DFT results

| Compound | Space group | Functional | Energy of formation [eV/atom] |
|---|---|---|---|
| YMnNi2As2 | P-3m1 | r2SCAN | -0.8 |
| BiMnO3 | P2_1/c | r2SCAN+U | -1.7 |
| YCuNiS4 | P-1 | r2SCAN+rVV10 | -1.0 |
| InTaO2 | P2_1/m | r2SCAN | -2.1 |